Ba₅AgP₃ (space group P6₃/mcm, No. 193) / r2SCAN / atomic volume: 33.7 Å^3/atom
hexagonal antiperovskite Ba₃BiN, temperature: 300 / Boltzmann equation in r2SCAN / directionally averaged lattice thermal conductivity κL at 300 K from the r2SCAN phonon BTE: 1.24 W/mK / lowest principal lattice thermal conductivity at 300 K from the phonon Boltzmann equation with r2SCAN force constants: 0.71 W/mK / max/min LTC anisotropy at 300 K (DFT-r2SCAN + BTE): 3.25 / r2SCAN BTE mode-averaged phonon linewidth normalized by frequency at 300 K: 5.21 % / wave-like tunneling fraction of the lattice thermal conductivity at 300 K from the Boltzmann transport equation with r2SCAN: 9.88 %
VF₃ (space group Cmcm, No. 63) / r2SCAN / crystallographic density Dx: 3.04 g/cm^3 / decomposition energy (negative if stable): 5 meV atom⁻¹ / cohesive energy Ec: 5.11 eV per atom; vs expt.: VF3 (R-3c): cohesive energy 5.09 eV per atom (heats of formation); VF3 (hexagonal, R-3c): density 3.363 g/cm³
Na₄ZnGa₁₂P₁₀(211) surface (space group I4̄3m, No. 217) / r2SCAN (remark: may be polar) / specific surface energy: 0.78 J/m^2
Hf₄Ta₃Mo₄Os (space group C2/m, No. 12) / r2SCAN / heat of formation: -0.25 eV per atom
Na4Ba3Ge2N6 (space group C2/m), (11-1) surface / r2SCAN / specific surface energy: 0.67 J/m^2
BeGa₂O₄ (space group Pnma, No. 62) / r2SCAN / rigidity modulus: 115 GPa / tensile modulus: 293 GPa
HfTiRu₂ (space group Fm3̄m, No. 225) / r2SCAN / rigidity modulus: 107 GPa / tensile modulus: 277 GPa